{"formula": "W(110) with a (2×1) overlayer of 0.5 ML O in threefold hollow sites", "case": "reaction MoO2Cl2 → MoO2Cl* + Cl* at a full inhibitor layer of (dimethylamino)trimethylsilane (bound by SiMe3(NMe2) → SiC3H9* + C2H6N*; 1.2 per nm²), cell footprint 1.70 nm²", "xc": "r2SCAN+rVV10", "remark": "an unconfirmed saddle", "Bader charge of the reacting W atom at the transition state [e]": 0.46, "Bader charge of the reacting Mo atom at the transition state [e]": 1.85, "Bader charge of the reacting Cl atom at the transition state [e]": -0.60}
{"formula": "bare (0001) face of ruthenium", "case": "reaction Ru(acac)3 → C15H20O6Ru* + H* (by C-H scission; Ru(acac)3 = tris(acetylacetonato)ruthenium) at a full inhibitor layer of acetic acid (bound by AcOH → C2H3O2* + ½ H2; 7.6 per nm²), less one molecule per cell,, cell footprint 1.57 nm²", "xc": "r2SCAN+rVV10", "reacting C-H distance at the transition state [Å]": 1.64, "reacting H-Ru distance at the transition state [Å]": 1.61, "reacting C-Ru distance at the transition state [Å]": 2.27}
{"formula": "clean TiN(100) surface", "case": "reaction [C6H6N]* + Co(CO)3(NO) → [C6H6N]Co(CO)2(NO)* + CO at a full inhibitor layer of aniline (bound by aniline → C6H6N* + ½ H2; 4.5 per nm²), cell footprint 1.78 nm²", "xc": "optB88-vdW//r2SCAN+rVV10", "remark": "not checked against measurements", "reaction energy (from the separated reactants to the adsorbed products) [eV]": 2.06, "reaction energy (from the separated reactants to the separated products) [eV]": 2.07}
{"formula": "amorphous HfO₂ with 6.7 OH per 100 Å² of surface", "case": "trimethylindium adsorbed on a full inhibitor layer of (dimethylamino)trimethylsilane (bound by SiMe3(NMe2) + H* → SiC3H9* + C2H7N; 2.5 per nm²), less one molecule per cell,, A = 1.19 nm², P = 10 Pa", "xc": "transition-state theory on optB88-vdW//r2SCAN+rVV10", "remark": "not checked against measurements; one patch of a glass that a learned potential made; with estimated vibrations", "log10 of the equilibrium fractional coverage by the intact molecule, ignoring reactions (250 °C)": -4.2}
{"formula": "bare (111) face of copper", "case": "reaction Ru(tmm)(CO)3 → Ru(tmm)(CO)2* + CO* (Ru(tmm)(CO)3 = tricarbonyl(trimethylenemethane)ruthenium) at a full inhibitor layer of 1-hexene (bound by BuCHCH2 → C6H11* + ½ H2; 2.7 per nm²), less one molecule per cell,, cell footprint 1.48 nm²", "xc": "rev-vdW-DF2//r2SCAN+rVV10", "remark": "not checked against measurements; an unconfirmed saddle; the inhibitors move aside, over an unknown barrier", "transition-state energy (relative to the separated reactants) [eV]": 0.00, "activation barrier (from the adsorbed state) [eV]": 0.46, "shift of the transition-state energy by the inhibitor (inhibited less uninhibited surface, each at its best site) [eV]": 0.05}
{"formula": "amorphous SiO₂ with 4.1 OH per 100 Å² of surface", "case": "reaction O-[C10H23Si]* + Ru(EtCp)2 → O-Ru(EtCp)* + [C10H23Si]EtCp (Ru(EtCp)2 = bis(ethylcyclopentadienyl)ruthenium) at a full inhibitor layer of (dimethylamino)dimethyl(octyl)silane (bound by SiMe2(nOct)(NMe2) + H* → SiC10H23* + C2H7N; 2.8 per nm²), A = 1.45 nm², P = 10 Pa", "xc": "transition-state theory on r2SCAN+rVV10", "remark": "not checked against measurements; a structure isn't fully relaxed; from a constrained structure, not a true saddle; one patch of a glass that a learned potential made; the slab has a lower form; with estimated vibrations", "Arrhenius activation energy of the reaction from the adsorbed state (250 °C) [eV]": 5.58, "log10 of the prefactor of the reaction from the adsorbed state in s⁻¹ (250 °C)": 11.1, "log10 of the rate constant of the reaction from the adsorbed state in s⁻¹ (250 °C)": -42.7, "log10 of the reaction probability per collision (250 °C)": -51.7}
{"formula": "amorphous Si3N4 with 4.3 NH2 and 4.3 NH per nm², carrying the product of N-H* + Ru(acac)2(CO)2 → N-Ru(acac)(CO)2* + Hacac", "case": "H2 adsorbed, 2.33 nm² cell", "xc": "rev-vdW-DF2//r2SCAN+rVV10", "remark": "not checked against measurements; one patch of a glass that a learned potential made; the precursor's own reaction is doubtful; the slab has a lower form", "molecular adsorption energy (negative if bound) [eV]": -0.32}